Calculated properties

## a-InGaZnO (In:Ga:Zn = 2:3:1), O atom (bonded to 2 Ga and 1 Zn at 1.83 to 2.09 Å), pristine, quenched model 7
r2SCAN with semicore states results
remark: such values missed their lab check; a learned potential made the glass
quadrupole coupling C_Q of ¹⁷O: 5.15 MHz

## gas-phase dissociative electron attachment e⁻ + Ru(NH2)(hfac)(CO)2 → Ru(NH2)(CO)2 + hfac⁻, hfac: hexafluoroacetylacetonato
PBE0-D3(BJ)//ωB97X-D3(BJ) results
remark: not checked against measurements
thermochemical threshold energy at 0 K: -0.45 eV

## a free-standing (0001) film of 7 cation layers cut from α (corundum, R-3c) Al2O3, indexed on a 4.8 × 4.8 × 13.0 Å cell, 2×2 cell, bare, doped with 1 Y for Al per 78 Å² cell, dopants in the outermost cation layer
r2SCAN+rVV10 results
remark: not checked against measurements
mean change on doping in the bond vectors of cation layer 7 (counted from the face near the dopants): 0.00 Å

## CH₃C(CH)C(CH₂)CH₃ adsorbed on RuAl(110) exposing both Al and Ru atoms
RPBE//rev-vdW-DF2 results
remark: the same calculation in rev-vdW-DF2 missed its lab check
formation energy (against CH4(g) and H2(g)): 6.35 eV

## low-cristobalite SiO₂(101) (single-silanol coverage: 4.9 nm⁻²), band of the Hf-O stretch of O bonded to Hf and Zn (mixed with the motion of the slab's own bonds; one mode per cell) at the reacting site after the step Zn-O-H* + Hf(NMe2)4 → Zn-O-Hf(NMe2)3* + HNMe2 (earlier: ZnMe2 binds at O-H and loses Me as CH4, then H2O replaces the grafted group's Me with OH, releasing CH4), computational cell 1.6 nm² in area
rev-vdW-DF2 results
remark: such values missed their lab check in r2SCAN+rVV10; the product may have lower forms; less sure, as it couples to atoms that were held
harmonic wavenumber: 720 cm-1

## SiO₂/Si(111) interface, O atom (bonded to 2 Si at 1.63 to 1.64 Å with an angle of 150°; 0.0 Å from the defect's centre; 4.2 Å into the amorphous SiO2 from the interface) at an O dangling bond (backed by one Si) (charge +1; 4.2 Å into the amorphous SiO2 from the interface) in a stack
HSE06 results
remark: one small model of the interface; atoms move off their sites; the defect has rebonded away from its first site
intrinsic-atomic-orbital (IAO) charge of O (ground state): -0.92 e

## Ru2Al3 in I4/mmm, Co migration by the vacancy mechanism, on Ru's site, paired with a vacancy of Ru
r²SCAN results
Bader charge of Co (at the transition state): -1.96 e
magnetic moment of Co (at the transition state): 0 μB
relaxation volume (at the transition state): 0.0 Å³
shortest Co-Al distance (at the transition state): 2.45 Å
shortest Co-Ru distance (at the transition state): 3.01 Å

## interstitial metal atom, Ta, in a-SiN:H with hydrogen concentration of 20 at.%, net charge +2, mean of per-cell minimum-energy sites
r²SCAN results
remark: the glass is a bond-switching model
Bader charge of Ta: 2.07 e
net spin moment: 1 μB

## clean β-Si₃N₄(0001) slab, N atom (bonded to 2 C and Zr, and to Si of the surface; one of 3 alike) of intact adsorbed Zr(NMe2)4, surface coverage 0.67 nm⁻²
r2SCAN on r2SCAN+rVV10 geometries results
remark: the surface is metastable, as it has a lower form; partly dissociated, with a bond stretched by over 18%
Bader charge of N (ground state): -1.51 e
Bader charge of N (with the core hole, counting its charge): -1.32 e
adsorbate's gain of Bader electrons with the core hole (which overstates the charge transfer): 0.22

## BN in F4̄3m, substitutional vanadium impurity at the B site, charge -1, spin 3/2, about C3v symmetry, nucleus: V with 4 N at 1.85 to 1.86 Å, part of the defect and with the most spin
PBEsol on HSE06 geometries results
net spin on the atom (in its Voronoi cell): 1.998 electrons

## gaseous NbI5, name: niobium pentaiodide
CCSD(T)//ωB97X-D3(BJ) results
remark: not checked against measurements; includes a large, rough spin-orbit shift
vertical ionization energy: 8.51 eV

## single chromium atom on the (101̄0) face of ruthenium
transition-state theory on PBEsol results
remark: the same calculation in r2SCAN+rVV10 missed its lab check on barriers
rate per path of hopping in the second easiest direction (25 °C): 6.2e-05 s⁻¹
rate per path of hopping in the second easiest direction (100 °C): 0.13 s⁻¹
rate per path of hopping in the second easiest direction (250 °C): 770 s⁻¹
rate per path of hopping in the second easiest direction (400 °C): 96000 s⁻¹

## dissociation of adsorbed WOCl₄ into adsorbed WOCl₃ and Cl on W-covered, Si-terminated tetragonal WSi₂(112) (18.5 W nm⁻²), slab area 1.24 × 10⁻¹⁴ cm² per cell
optB88-vdW//rev-vdW-DF2 results
remark: the same calculation in rev-vdW-DF2 missed its lab check on clean surfaces' barriers; an adsorbed state may be short-lived; it may split as it lands; the layer is metastable; further bonds break past the saddle
activation barrier from the adsorbed reactant: 0.01 eV

## gas-phase dissociation WCl4(OiPr)2 → WCl3(OiPr)2 + Cl
ωB97M-V//ωB97X-D3(BJ) results
remark: not checked against measurements
bond dissociation energy at 0 K: 2.39 eV

## Zn-substituted rocksalt MgO (8 Zn_Mg per 16-f.u. cell), SG P1, 1 SQS cell, unstressed, pc axes a ≤ b ≤ c
LDA results
remark: not checked against measurements; includes local shifts around the defects
mean polar displacement of Mg along a: 0.000 Å
mean polar displacement of Mg along b: 0.000 Å
mean polar displacement of Mg along c: 0.000 Å
ionic polarization from formal charges: 0.1 μC/cm²

## Al₂Cu in I4/mcm, randomly placed S atoms on Al sites, 11.9 defects per 100 lattice sites, i.e. 18% of the Al sublattice, static lattice, directionally averaged
PBEsol + Kubo-Greenwood results
remark: the lattice partly rebuilt itself on relaxing
residual resistivity: 104 μΩ cm
residual resistivity per defect concentration: 8.7 μΩ cm per % of sites

## interstitial B at the coincidence interface of Al3Sc(111) with N-terminated WC-type TaN(0001), one solute atom per 0.87 nm², matched at 1:4 surface cells, rotated by 0°, TaN strained by -1.6% and -1.6%
RPBE results
remark: the same calculation in r2SCAN missed its lab check; an idealized interface, with no sites tried inside the TaN; the conductor would break within itself first; the fracture surfaces are metastable
Rice-Wang change in the work of separation per solute atom (negative if embrittling) (solute on the Al3Sc fracture surface): -0.79 eV

## tungstenite (S₂W) in P6₃/mmc, C(S) defect, spin magnetic moments of 0 and 1 μB in charge states 0 and -1, respectively
DD-r2SCAN results
mass-weighted displacement ΔQ between the charge states (0/-1): 0.81 amu^½ Å
largest displacement of an atom between the charge states (0/-1): 0.10 Å

## gallium zinc oxide (amorphous, 2 Ga per 1 Zn), Zn atom (bonded to 4 O at 1.88 to 2.01 Å), pristine, quenched model 7
r2SCAN with semicore states results
remark: such values missed their lab check; a learned potential made the glass
quadrupole coupling C_Q of ⁶⁷Zn: -28.9 MHz

## thermal ALD of NiSi on Ni/Si-terminated NiSi(010) (axes b < a < c) from NiCp(NO), then SiH3N(CH3)2, doses: 10 Pa for 2 s then 100 Pa for 10 s, with 5 s purges
a mean-field microkinetic model on r2SCAN+rVV10//rev-vdW-DF2 (worse than guessing on published processes) results
remark: this model missed its lab check; growth from the precursor alone may be false; the model has no sink for the precursor's carbon, so any that stays limits growth; saturation is unsure, as dense layers rebuild the surface; no growth of NiSi, with solid Si3N4 favoured; that may be false, as this functional puts deposition too far uphill
net Ni growth per cycle (100 °C): 0.00 atoms/nm²
net Si growth per cycle (100 °C): 0.0081 atoms/nm²
net Ni growth per cycle (200 °C): 0.0062 atoms/nm²
net Si growth per cycle (200 °C): 0.012 atoms/nm²
net Ni growth per cycle (300 °C): 0.0097 atoms/nm²
net Si growth per cycle (300 °C): 0.019 atoms/nm²

## amorphous HfO₂ with 6.7 OH per nm², then with OH replaced by F at 5.0 per nm², recoil ejection of HfF from the surface, 26.71 eV recoil along the outward surface normal applied to HfF as a unit, bridging ligands included, 5 Hf-O and 1 F-Hf surface bonds, Hf 4.36 Å beneath the topmost atom, 1.19 nm² supercell, T = 0 K, single MD trajectory, fragment taken as the kicked atoms with any ligands carried along, less any that detached
r2SCAN molecular dynamics results
remark: may be off, as the trajectory didn't conserve energy well; a learned potential made the glass
magnetic moment within the departing fragment's atomic spheres (at 241.3 fs): 0.00 μB
magnetic moment within the departing fragment's atomic spheres (at 280 fs): 0.00 μB
magnetic moment within the departing fragment's atomic spheres (at 322 fs): 0.00 μB
magnetic moment within the departing fragment's atomic spheres (at 364 fs): 0.00 μB
magnetic moment within the departing fragment's atomic spheres (at 410.5 fs): 0.00 μB

## loss of the CH₃C(O)CHC(CH₂)O ligand from adsorbed Ir(CH₃C(O)CHC(CH₂)O)(C₂H₄)₂, giving Ir(C₂H₄)₂* + CH₃C(O)CHC(CH₂)O*, on Ir(100)
rev-vdW-DF2 results
remark: the barrier may be too low, as DFT didn't follow the whole path
Ir-O distance in the transition state (breaking bond): 2.68 Å
magnitude of the transition state's imaginary frequency (rigid slab): 61 cm-1
net Bader charge on the adsorbate in the transition state: -0.48 e
zero-point correction to the forward barrier: 0.01 eV

## tetragonal (P42/nmc) ZrO₂:Al with Al at a cation-site fraction of 12.5% and compensating V_O at an O-site fraction of 3.12%, epitaxially strained to the (111) plane of the polar phase at +2% biaxial strain, in its own lowest-energy orientation, single Zr₂₈Al₄O₆₂ SQS
PBEsol results
remark: the same calculation in r2SCAN+rVV10 missed its lab check; the polar phase is strongly distorted; the tetragonal cell is distorted, and is tetragonal only on average
energy relative to the polar Pca21 film: -16.8 meV per formula unit

## elementary step MoO₂Cl₂* → MoO₂Cl* + Cl* on CO-covered Mo(321) with 7.2 preadsorbed CO per nm², slab area 1.11 × 10⁻¹⁴ cm² per cell
harmonic transition-state theory on RPBE//rev-vdW-DF2 results
remark: the layer rearranges into a higher form than its reference, and a lower one may exist; it may split as it lands; the barrier may be too high, as the path starts above the reactants' lowest state; the surface itself rearranges; may be too fast, as any rise to the separated fragments isn't counted
log10 of the forward rate constant in s⁻¹ (200 °C): 1.7
log10 of the forward rate constant in s⁻¹ (300 °C): 3.7
log10 of the forward rate constant in s⁻¹ (400 °C): 5.1

## hydroxyl-terminated hexagonal La₂O₃(0001) with a surface OH density of 10.0 nm⁻², band of the O-H stretch of weakly hydrogen-bonded OH bonded to three La (the lower in wavenumber of 2 such; one mode per cell), computational cell 1.2 nm² in area
r2SCAN+rVV10 results
remark: such values missed their lab check in r2SCAN+rVV10; one of several forms of this termination
harmonic wavenumber: 3719 cm-1
harmonic wavenumber with D in place of H: 2707 cm-1

## fluorinated Y₂O₃(111) surface of the bixbyite phase at a F coverage of 3.1 nm⁻², reaction Y* + 3 F* + 2 PMe3(g) → Y vacancy + YF3(PMe3)2(g) at a top Y atom (originally bonded to 3 O and 3 F), periodic surface cell, 1.94 nm² in area
rev-vdW-DF2//r2SCAN+rVV10 results
remark: not checked against measurements
overall reaction energy per atom removed: 5.93 eV

## a single Mg adatom at a B step (with a triangular microfacet) of Ti(0001)
PBEsol results
energy at the step's foot relative to the terrace: -0.172 eV

## indium gallium oxide (amorphous, 1 In per 1 Ga), In atom (bonded to 6 O; 2.91 Å from the defect) at interstitial H (charge +1; as a hydroxyl; nearest metals Ga at 2.4 Å, Ga at 2.4 Å, In at 2.8 Å, In at 2.9 Å and Ga at 3.0 Å)
r²SCAN results
remark: not checked against measurements; a learned potential made the glass; includes a lasting rearrangement of the glass; without the cell's charged background, about 0.2 eV higher per unit of positive charge; with the core hole its sign may differ
initial-state In 1s binding-energy shift (relative to its element's mean in the defect-free film): -0.20 eV
initial-state In 1s binding-energy shift (relative to the same atom without the defect): 0.07 eV

## OZn, Pt(Zn) defect, spin magnetic moments of 2 and 1 μB in charge states +2 and +1, respectively
DD-r2SCAN results
remark: the spin is unsure; such values missed their lab check
vertical emission energy if radiative (electron capture at charge +2): 1.20 eV
vertical photoionization energy (electron release from charge +1): 3.11 eV
vertical emission energy if radiative (hole capture at charge +1): 0.24 eV
vertical photoionization energy (hole release from charge +2): 2.15 eV

## excess Mg atom in non-crystalline SrTiO₃, charge state +2, EF at midgap, averaged over the lowest-energy site of each cell
DD-PBE0 on r2SCAN geometries results
remark: not checked against measurements; a learned potential made the glass
solution energy (against a free Mg atom): -5.05 eV

## aqueous-phase Si–O bond breaking in the Si(OH)₃-OB(OH)₂ borosilicate-glass cluster model by anionic HF₂⁻ with NH₄⁺, 3 extra explicit H2O, [preassociated etchant] = 1 M, associative mechanism
PBE0-D3(BJ)/SMD//B3LYP-D4 results
remark: this method missed its lab check
Gibbs energy of the product complex relative to the separated reactants (25 °C): -1.5 kJ/mol

## α-quartz GeO2 in P3121, F on O's site next to F on O's site, charge +1, spin 1/2, about C1 symmetry, nucleus: O with 2 Ge at 1.73 to 1.74 Å, 1.73 Å from the atom with the most spin
r2SCAN on HSE06 geometries results
remark: this charge is never the stable one; in a test radical the isotropic part was over 25% off the all-electron value
isotropic ¹⁷O hyperfine coupling a: -135 MHz
axial ¹⁷O hyperfine coupling b (A∥ = a + 2b): -10.4 MHz